Computed values

r²SCAN run on BiIn16O64V15 (space group P1, no. 1) finished: density = 5.86 g/cm³, energy above competing phases = 60 meV/atom, cohesive energy = 5.21 eV/atom
HSEsol run on PrAg16Ga8Al7Se32 (space group P-4) finished: density = 5.45 g/cm³, energy above competing phases = 24 meV/atom
r²SCAN run on CaB3N (space group P21/c) finished: density = 2.83 g/cm³, energy above competing phases = 160 meV/atom, cohesive energy = 5.78 eV/atom
r²SCAN run on Al3F11 (space group C2/c) finished: density = 3.17 g/cm³, energy above competing phases = 11 meV/atom, cohesive energy = 4.76 eV/atom
r²SCAN run on Mg3Pd20Si6 (space group F-43m, no. 216) finished: density = 8.86 g/cm³, energy above competing phases = 84 meV/atom, cohesive energy = 4.55 eV/atom, states at Fermi level = 0.43 per eV per atom
r²SCAN run on TlY7Sc8O16(O2)8 (space group Cm) finished: density = 5.00 g/cm³, energy above competing phases = 86 meV/atom, cohesive energy = 6.17 eV/atom
r2SCAN+rVV10 run on Ta3MoGa2C3 (space group R3m) finished: density = 11.32 g/cm³, energy above competing phases = 28 meV/atom, cohesive energy = 7.17 eV/atom, states at Fermi level = 0.29 per eV per atom
r²SCAN run on HfN3Ti2 (space group C2/c, no. 15) finished: density = 8.53 g/cm³, energy above competing phases = 33 meV/atom, cohesive energy = 6.92 eV/atom, states at Fermi level = 0.41 per eV per atom
r²SCAN run on LiO3Ta3 (space group Pm-3m, no. 221) finished: density = 12.68 g/cm³, energy above competing phases = 314 meV/atom, cohesive energy = 6.65 eV/atom, states at Fermi level = 0.51 per eV per atom
r2SCAN+rVV10 run on AlFO4Sr3 (space group I4/mcm, no. 140) finished: density = 4.92 g/cm³, energy above competing phases = -31 meV/atom, cohesive energy = 5.83 eV/atom
r2SCAN+rVV10 run on KNO3 (space group R-3c, no. 167) finished: density = 2.05 g/cm³, energy above competing phases = 42 meV/atom, cohesive energy = 3.93 eV/atom; vs lab value: KNO3 (Pnma): cohesive energy = 1804.1 kJ/mol (enthalpy of atomisation at 298 K); KNO3 (α, Pnma): density = 2.11 g/cm³ (289 K)
r2SCAN+rVV10 run on As5BiO30Ta6 (space group P-4, no. 81) finished: density = 6.92 g/cm³, energy above competing phases = 75 meV/atom, cohesive energy = 5.82 eV/atom